{"compound": "OH-terminated α-cristobalite SiO2(101) bearing 4.9 single Si–OH groups per square nanometer", "system": "C atom (in CH3AlClO3; bonded to 2 H, O and Al) of the adsorbed product of the step O-AlMeCl* + O3 → O-AlCl(CH2-OOOH)* (earlier: AlMe2Cl monomer binds at O-H and loses Me as CH4), surface coverage 0.61 nm⁻²", "method": "r2SCAN on r2SCAN+rVV10 geometries", "remark": "the product may have lower forms", "net Bader charge of the carbon atom in the ground state [e]": -0.21, "Q_Bader of C (final state, incl. core-hole charge) [e]": -0.82, "gain in QTAIM electron population of the adsorbate due to the core hole (exaggerates the charge transfer)": 0.11}
{"compound": "aminated m-HfO2(001) with 3.8 bridging NH2/nm² and 3.8 bridging OH/nm²", "system": "C atom (in C4F5; bonded to 2 F and C; C-F 1.32 to 1.33 Å, C-C 1.34 Å) of reacted hexafluorobutadiene (split into C4F5 (on O) and F (on Hf)), surface coverage 0.95 nm⁻²", "method": "r2SCAN on r2SCAN+rVV10 geometries", "remark": "the surface is metastable, as it has a lower form; other products may be lower", "net Bader charge of the carbon atom in the ground state [e]": 1.06, "Q_Bader of C (final state, incl. core-hole charge) [e]": 0.22, "gain in QTAIM electron population of the adsorbate due to the core hole (exaggerates the charge transfer)": 0.26}
{"compound": "clean (11-20) surface of the 4H polytype of SiC", "system": "C atom (in C2H5O; bonded to 3 H and C) of reacted EtOH (split into C2H5O (on Si) and H (on C)), surface coverage 0.93 nm⁻²", "method": "r2SCAN on r2SCAN+rVV10 geometries", "remark": "other products may be lower", "net Bader charge of the carbon atom in the ground state [e]": 0.07, "Q_Bader of C (final state, incl. core-hole charge) [e]": -1.08, "gain in QTAIM electron population of the adsorbate due to the core hole (exaggerates the charge transfer)": 0.11}